Simulation summary

Formula  System  Functional  Remark  Result
a-Al2O3 (7.2 OH/nm²)  reaction Mo(CO)6 → Mo(CO)5* + CO at a full inhibitor layer of pivalic acid (bound by tBuCOOH + OH* → C5H9O2* + H2O; 3.6 per nm²), less one molecule per cell,, 1.11 nm² cell, gas at 10 Pa  transition-state theory on r2SCAN+rVV10  not checked against measurements; one patch of a glass that a learned potential made; the slab has a lower form; with estimated vibrations  log10(ν / s⁻¹) of the reaction out of the adsorbed state at 250 °C 12.3; log10(k/s⁻¹) from the adsorbed state at 250 °C -7.0
the reaction AlH(CH3)Cl* → Al(CH3)Cl* + H* on Al-terminated θ-CuAl2(001)  -  harmonic transition-state theory on optB88-vdW//rev-vdW-DF2  the same calculation in rev-vdW-DF2 missed its lab check on barriers  log10(k_f/s⁻¹) at 200 °C 8.1; log10(k_f/s⁻¹) at 300 °C 9.0; log10(k_f/s⁻¹) at 400 °C 9.6; log10 of the reverse rate constant in s⁻¹ at 300 °C, per site at unit coverages 9.9; log₁₀ of the surface reaction probability per collision from the gas phase at 300 °C 0.0
near-interface regular Zn–O bond, a-HfO2 on a-InGaZnO4  0.4 Å into the amorphous HfO2 from interface 1, total charge 0, reaction: among the atoms of Zn-O + HF, a step that breaks Ga-O, Ga-O, Zn-O, Zn-O, O-H, Hf-O and Hf-O and forms Zn-O, O-H and Hf-O  HSE06  one path at one site in one model; a more direct path may be much lower; more than one step, with one saddle converged; not checked against measurements  forward barrier height 1.97 eV; back-reaction barrier, E_b,rev 2.23 eV
amorphous In-Zn oxide (In:Zn = 1:3)  O atom (bonded to 1 In and 3 Zn at 1.92 to 2.11 Å), defect-free, quenched sample 3  r2SCAN with semicore states  such values missed their lab check; a learned potential made the glass  C_Q (e²qQ/h) of ¹⁷O 2.32 MHz